{"compound": "interstitial hydrogen near the 4H-SiC(11-20)/SiO2 interface", "system": "4.3 Å into the amorphous SiO2 from interface 1, bonded to 1 O at charge +1, bonded to 1 Si at charge -1, Fermi level at the VBM of 4H-SiC, against H2 molecules", "method": "HSE06", "remark": "one site in one model; not checked against measurements", "formation energy, charge state -1 [eV]": 3.93}
{"compound": "atomic H adsorbed on Ru/Si-terminated CsCl-type RuSi(110) precovered with 14.4 H per nm²", "system": "0.97 nm² cell", "method": "optB88-vdW//rev-vdW-DF2", "remark": "the same calculation in rev-vdW-DF2 missed its lab check on clean surfaces", "formation energy referenced to gas-phase H2 [eV]": 0.04, "ΔE_ads relative to the clean surface (positive = weaker adsorption) [eV]": 0.23}
{"compound": "interstitial Cl in amorphous Ga-Zn oxide (Ga:Zn = 1:1)", "system": "at a site where it rests at charge -1 as a chloride ion, with Cl bonded to Zn at 2.34 Å, Zn at 2.34 Å, Fermi level at the conduction band minimum, against ½Cl2", "method": "HSE06", "remark": "a learned potential made the glass; not checked against measurements; one site in one model", "formation energy of the defect in the -1 charge state [eV]": -1.13}
{"compound": "SiH3 on the Si-terminated tetragonal MoSi2(112) surface at an initial F coverage of 9.7 atoms/nm²", "system": "1.24 nm² cell", "method": "r2SCAN+rVV10//rev-vdW-DF2", "remark": "the same calculation in rev-vdW-DF2 missed its lab check on clean surfaces; the surface itself rearranges; may include a further rebuilding of the surface", "E_f (vs. SiH4(g), H2(g)) [eV]": -0.19, "ΔE_ads relative to the clean surface (positive = weaker adsorption) [eV]": 0.66}